Calculated properties

Q: What does SevenNet-0+D3(BJ) (machine-learned potential) give for a neutral O vacancy (VO) in sinoite (disilicon dinitride oxide) (30-atom cell, chemical potentials of the pure elements)?
A: The defect formation energy is 6.70 eV.

Task: estimate the r²SCAN result for Pb at the Ti position (PbTi) (next to 2 C and 4 N) in Ti2CN (Pmmn, no. 59) (Pb doping level: 12.5%).
Answer: density of states within about 0.4 eV of the Fermi level 0.350 states/eV per atom